Calculated properties

We ran DFT-PBEsol on Sn2Si2CGe3 [#160] and found that its volume is 21.8 A^3/atom.
We ran PET-OMat-S (machine-learned potential) on FeGeSi [#46] (remark: without LO-TO splitting) and found that its maximum zone-center phonon frequency (no LO-TO splitting) is 347 cm-1.
We ran MACE-MPA-0 (machine-learned potential) on IrCoAl2 [#123] and found that its minimum optical phonon frequency ω_min at the Γ point (imaginary modes negative) is 138.3 cm-1.
We ran DFT (LDA) on Pb3HfTi2O9 [#65] and found that its volume is 12.5 A^3/atom.
When Ga2Al2N3Sb [#6] is calculated with DFT-PBE (remark: doubtful: it includes the strain energy of another functional's geometry), the ΔH_f is -0.32 eV atom⁻¹.
We ran SevenNet-0 (machine-learned potential) on MoTiC2 [P-3m1] and found that its volume is 10.6 A^3/atom.
We ran DFT-r2SCAN on cubic LaCoO3 [Pm-3m] (at 3 GPa) and found that its magnetic moment is 0.00 μB per atom. In experiments on LaCoO3 (phase not stated), the saturation moment per atom is 0.14 μB (film, 10 K, epitaxially strained on LSAT(111)).
When Y6ScInN8 [#12] is calculated with PET-MAD-S 1.6 (machine-learned potential), the compression modulus is 156 GPa.
We ran DFT-PBEsol on Pb2SnTiO6 [#123] and found that its compression modulus is 176 GPa.
We ran DFT (LDA) on In2Ga2SSe3 [P3m1] (-3% uniaxial strain along [11-20]) (remark: doubtful: it includes the strain energy of another functional's geometry) and found that its elastic strain energy is -0.305 meV/atom.
We ran PET-OMat-S (machine-learned potential) on LuInGa2O6 [P-3m1] (-1% biaxial strain in the (0001) plane) and found that its minimum optical phonon frequency ω_min at the Γ point (imaginary modes negative) is 75.47 cm-1.
We ran DFT-PBEsol on Fe3NiB2 [#42] (sheared by +1.2% between the [100] and [010] axes) and found that its calculated energy gap is 0.00 eV.
We ran DFT (LDA) on SnGeC14 [P-4m2] (+0.5% biaxial strain in the (001) plane) and found that its calculated lowest direct bandgap is 2.072 eV.
We ran SCAN on AlBN2 [#187] (remark: doubtful: it includes the strain energy of another functional's geometry) and found that its ΔH_f is -0.63 eV atom⁻¹.
We ran DFT (LDA) on InAlAsP [#160] and found that its ΔH_f is -0.35 eV atom⁻¹.
We ran DFT-r2SCAN on CdZn9 [#38] (biaxially strained by +0.75% in the (001) plane) and found that its longest Zn–X distance (X = first-shell neighbor) is 3.095 Å and its relative change in the (001) interplanar spacing is -0.814 %.
We ran rigid-ion Morse (force field) on argutite (germanium(IV) oxide) (biaxially strained by -3% in the (001) plane) and found that its elastic strain energy is 29.36 meV/atom and its direction-averaged in-plane stress σ_ip (positive for tension) is -17.58 GPa.
We ran DFT-PBE on CdHgPb3Se5 [#44] and found that its density ρ is 6.069 g cm⁻³, its average nearest-neighbour interatomic distance is 2.825 Å, its cell length a is 4.630 Å, its lattice parameter b is 4.633 Å, its c-axis lattice parameter is 33.92 Å and its avg. NN distance at the Pb site (4 neighbors) is 2.973 Å.
When Sn2TeS [#123] is calculated with DFT-PBEsol, the elastic constant C44 is 15.83 GPa, the Hill-averaged Poisson ratio is 0.262, the polycrystalline longitudinal elastic wave velocity v_l is 4.005 km s⁻¹, the polycrystalline transverse sound velocity is 2.274 km s⁻¹ and the Debye temperature from elastic wave velocities is 247.2 K.
When Li2TaNbO6 [P4/m] (at 10 GPa) is calculated with DFT-PBE, the hole eff. mass (directional harmonic avg.) is 1.810 m₀.
We ran DFT-PBE on MgSiN2 [R3m] (-1.5% biaxial strain in the (0001) plane) and found that its volume is 10.8 A^3/atom.
When InGaAlAs3 [#156] is calculated with PBE0, the calculated lowest direct bandgap is 1.663 eV.
When a sheet of SnGeSeTe (+1.6% uniaxial strain along a shortest lattice vector) is calculated with rev-vdW-DF2 (remark: doubtful), the conduction band minimum below the vacuum level is 3.45 eV.
We ran DFT (LDA) on Be2AsI [P3m1] and found that its hole eff. mass (directional harmonic avg.) is 0.411 m₀, its shear modulus (VRH average) is 23.62 GPa, its E_Hill is 59.03 GPa, its elastic constant C11 is 134.3 GPa and its elastic constant C12 is 44.93 GPa.